Simulation summary

DD-r2SCANH with spin-orbit coupling run on In2S2Se (Cm, monoclinic) finished: excess of the smallest direct bandgap over the fundamental bandgap at the DD-r2SCANH level = 0.37 eV
DD-r2SCANH with spin-orbit coupling run on OZn (Pmmn, orthorhombic) finished: excess of the smallest direct bandgap over the fundamental bandgap at the DD-r2SCANH level = 0.08 eV
DD-r2SCANH with spin-orbit coupling run on ordered CuAlTe1.5Se0.5 (C2, monoclinic) finished: excess of the smallest direct bandgap over the fundamental bandgap at the DD-r2SCANH level = 0.00 eV
DD-r2SCANH with spin-orbit coupling run on InLiSe2 (Pna21, orthorhombic) finished: excess of the smallest direct bandgap over the fundamental bandgap at the DD-r2SCANH level = 0.00 eV
DD-r2SCANH with spin-orbit coupling run on O4S5ThY2Zn4 (P-4m2, tetragonal) finished: excess of the smallest direct bandgap over the fundamental bandgap at the DD-r2SCANH level = 0.00 eV
DD-r2SCANH with spin-orbit coupling run on B3Ga2O9Tl (Cc, monoclinic) finished: excess of the smallest direct bandgap over the fundamental bandgap at the DD-r2SCANH level = 0.00 eV
DD-r2SCANH with spin-orbit coupling run on N3ScZn3 (P63/mmc, hexagonal) finished: excess of the smallest direct bandgap over the fundamental bandgap at the DD-r2SCANH level = 0.00 eV
DD-r2SCANH with spin-orbit coupling run on F4LiY (I41/a, tetragonal) finished: excess of the smallest direct bandgap over the fundamental bandgap at the DD-r2SCANH level = 0.00 eV
DD-r2SCANH with spin-orbit coupling run on ordered CaHf0.5Ti0.5O3 (P21/c, monoclinic) finished: excess of the smallest direct bandgap over the fundamental bandgap at the DD-r2SCANH level = 0.00 eV
DD-r2SCANH run on NdTaO4 (P21/c) (remark: 4f levels left out) finished: excess of the smallest direct bandgap over the fundamental bandgap at the DD-r2SCANH level = 0.13 eV
DD-r2SCANH with spin-orbit coupling run on Mg2CdZn2Te5 (I-4m2) finished: excess of the smallest direct bandgap over the fundamental bandgap at the DD-r2SCANH level = 0.00 eV
DD-r2SCANH with spin-orbit coupling run on Cu3PS4 (I-42m) finished: excess of the smallest direct bandgap over the fundamental bandgap at the DD-r2SCANH level = 0.16 eV
DD-r2SCANH with spin-orbit coupling run on Ba2Ca3N6Si2 (C2/m, monoclinic) finished: excess of the smallest direct bandgap over the fundamental bandgap at the DD-r2SCANH level = 0.29 eV
DD-r2SCANH with spin-orbit coupling run on wurtzite-derived N2SiZn finished: excess of the smallest direct bandgap over the fundamental bandgap at the DD-r2SCANH level = 0.31 eV
DD-r2SCANH with spin-orbit coupling run on AlB3O9Tl2 (C2/c, monoclinic) finished: excess of the smallest direct bandgap over the fundamental bandgap at the DD-r2SCANH level = 0.32 eV
DD-r2SCANH with spin-orbit coupling run on In2MgS2Se2 (R-3m, rhombohedral) finished: excess of the smallest direct bandgap over the fundamental bandgap at the DD-r2SCANH level = 0.00 eV
DD-r2SCANH with spin-orbit coupling run on CuInP4Si2 (I-4, tetragonal) finished: excess of the smallest direct bandgap over the fundamental bandgap at the DD-r2SCANH level = 0.00 eV
DD-r2SCANH with spin-orbit coupling run on (NH4)4KMgZn6In2F21 (C2) finished: excess of the smallest direct bandgap over the fundamental bandgap at the DD-r2SCANH level = 0.21 eV
DD-r2SCANH run on Dy2O2S (P63/mmc, hexagonal) (remark: 4f levels left out) finished: excess of the smallest direct bandgap over the fundamental bandgap at the DD-r2SCANH level = 0.14 eV
DD-r2SCANH with spin-orbit coupling run on InLaS3 (Pnma, orthorhombic) finished: excess of the smallest direct bandgap over the fundamental bandgap at the DD-r2SCANH level = 0.00 eV
DD-r2SCANH run on BeKO4V (I-4, tetragonal) finished: excess of the smallest direct bandgap over the fundamental bandgap at the DD-r2SCANH level = 0.08 eV
DD-r2SCANH with spin-orbit coupling run on orthorhombic LaO3Rh finished: excess of the smallest direct bandgap over the fundamental bandgap at the DD-r2SCANH level = 0.00 eV
DD-r2SCANH with spin-orbit coupling run on HfMoNa2O6 (P21/c, monoclinic) finished: excess of the smallest direct bandgap over the fundamental bandgap at the DD-r2SCANH level = 0.02 eV
DD-r2SCANH with spin-orbit coupling run on CdCu2Se4Si (I-42m, tetragonal) finished: excess of the smallest direct bandgap over the fundamental bandgap at the DD-r2SCANH level = 0.00 eV
DD-r2SCANH with spin-orbit coupling run on As4BGa3 (I-42m, tetragonal) finished: excess of the smallest direct bandgap over the fundamental bandgap at the DD-r2SCANH level = 0.05 eV
DD-r2SCANH with spin-orbit coupling run on Br4Li2Mg (Fmmm, orthorhombic) finished: excess of the smallest direct bandgap over the fundamental bandgap at the DD-r2SCANH level = 0.05 eV
DD-r2SCANH with spin-orbit coupling run on Cu3Po4Ta (P-43m, cubic) finished: excess of the smallest direct bandgap over the fundamental bandgap at the DD-r2SCANH level = 0.59 eV
DD-r2SCANH run on inverse spinel Mg2TiO4 (Imma) finished: excess of the smallest direct bandgap over the fundamental bandgap at the DD-r2SCANH level = 0.04 eV
DD-r2SCANH run on (N2O)(PF5)7 (P3m1) finished: excess of the smallest direct bandgap over the fundamental bandgap at the DD-r2SCANH level = 0.00 eV
DD-r2SCANH with spin-orbit coupling run on O7Si3Tl2 (P-421m, tetragonal) finished: excess of the smallest direct bandgap over the fundamental bandgap at the DD-r2SCANH level = 0.00 eV
DD-r2SCANH with spin-orbit coupling run on AgAuBeO4 (Cmme, orthorhombic) finished: excess of the smallest direct bandgap over the fundamental bandgap at the DD-r2SCANH level = 0.03 eV
DD-r2SCANH run on AlBeNd3S7 (P63, hexagonal) (remark: 4f levels left out) finished: excess of the smallest direct bandgap over the fundamental bandgap at the DD-r2SCANH level = 0.19 eV